Computed values

Compound & Space group & Case & Functional & Remark & Result \\
\hline
SrMg6Al2 & P4/mmm & neutral B interstitial, 72-atom cell & OFR2 & - & mean density of states in a window of roughly ±0.4 eV centred on E$_{F}$ 0.421 states/eV per atom \\
Mg$_{7}$YZn$_{5}$ & Cm, no. 8 & - & AM05 & - & mean density of states in a window of roughly ±0.4 eV centred on E$_{F}$ 0.335 states/eV per atom \\
delafossite CuAlO2 & R-3m & Pb substituting for Cu, 6.25% Pb & r2SCAN & - & length of lattice vector a 2.849 Å; lattice parameter c 17.20 Å; average bond length at the dopant site (2 nearest neighbors) 2.234 Å; per-atom volume change ΔV/V$_{0}$ 1.794 % \\
(0 1 0)-oriented Pd$_{2}$Ni$_{3}$GeSi$_{3}$ surface & Amm2, no. 38 & 16.1 Å thick & HSE06 & doubtful: it includes the strain energy of another functional's geometry & surface formation energy 1.62 J/m2 \\
ordered SnGe$_{1.5}$Si$_{0.5}$N$_{4}$ & Imm2, no. 44 & - & HSE06 & - & theoretical widest DOS gap near the Fermi level E$_{F}$ 2.290 eV; theoretical highest occupied to lowest unoccupied eigenvalue gap 2.290 eV \\
Ta2Nb3V2N7 & P3m1 & - & PET-OMAD-S (machine-learned potential) & - & ΔE$_{f}$ -1.33 eV atom⁻¹ \\
(0 1 0)-oriented ordered In$_{0.5}$Ga$_{0.5}$As$_{0.5}$Sb$_{0.5}$ surface & Cm, no. 8 & 8.6 Å thick & HSE06 & - & ionization potential (IP) 5.14 eV \\
Ta$_{2}$MoVS$_{8}$ & Pmm2, no. 25 & - & rVV10 & - & ΔE$_{f}$ -1.06 eV atom⁻¹ \\